{"formula": "monoclinic Hf4NiGe4", "sg": "C2/m, #12", "case": "(110) face, film 13.8 angstroms in thickness", "xc": "HSE06", "N(E) within ~0.2 eV of EF [states/eV per atom]": 0.447}
{"formula": "hexagonal MgNi2In", "sg": "P6_3/mmc, #194", "xc": "r2SCAN+rVV10", "N(E) within ~0.2 eV of EF [states/eV per atom]": 0.589}
{"formula": "orthorhombic ScTa2Ru", "sg": "Immm, #71", "case": "(100) face, film 9.5 angstroms in thickness", "xc": "HSE06", "N(E) within ~0.2 eV of EF [states/eV per atom]": 0.796}
{"formula": "cubic UAl3", "sg": "Pm-3m, #221", "xc": "HSEsol", "remark": "not the ground state", "N(E) within ~0.2 eV of EF [states/eV per atom]": 0.395, "spin polarization near the Fermi level [%]": 19.74, "maximum site-projected spin moment [Bohr magnetons]": 2.318}
{"formula": "cubic Sc6Sn2N", "sg": "Fm-3m, #225", "case": "(111) face, film 5.1 angstroms in thickness", "xc": "HSE12", "N(E) within ~0.2 eV of EF [states/eV per atom]": 0.630}
{"formula": "orthorhombic Ga3NAsSb", "sg": "Imm2, #44", "xc": "PBEsol", "N(E) within ~0.2 eV of EF [states/eV per atom]": 0.191}
{"formula": "orthorhombic Ba3Pb5", "sg": "Cmcm, #63", "case": "(110) face, film 14.0 angstroms in thickness", "xc": "r2SCAN", "N(E) within ~0.2 eV of EF [states/eV per atom]": 0.482}
{"formula": "tetragonal Zr5Ti4Ir4", "sg": "I4/m, #87", "case": "(110) face, film 22.4 angstroms in thickness", "xc": "HSE06", "N(E) within ~0.2 eV of EF [states/eV per atom]": 0.532}
{"formula": "rhombohedral CoNiCu2", "sg": "R3m, #160", "case": "(11-20) face, film 6.2 angstroms in thickness", "xc": "PBEsol", "N(E) within ~0.2 eV of EF [states/eV per atom]": 0.912, "spin polarization near the Fermi level [%]": -66.45, "maximum site-projected spin moment [Bohr magnetons]": 1.879}
{"formula": "cubic WO2", "sg": "Fm-3m, #225", "xc": "r2SCAN+rVV10", "N(E) within ~0.2 eV of EF [states/eV per atom]": 1.513, "avg. Fermi velocity vF [10⁵ m/s]": 1.943}
{"formula": "rhombohedral PtAg", "sg": "R-3m, #166", "case": "(10-11) face, film 9.6 angstroms in thickness", "xc": "r2SCAN", "N(E) within ~0.2 eV of EF [states/eV per atom]": 0.695}
{"formula": "CrB-type SrGe", "sg": "Cmcm", "xc": "HSE06", "N(E) within ~0.2 eV of EF [states/eV per atom]": 0.249, "avg. Fermi velocity vF [10⁵ m/s]": 4.951}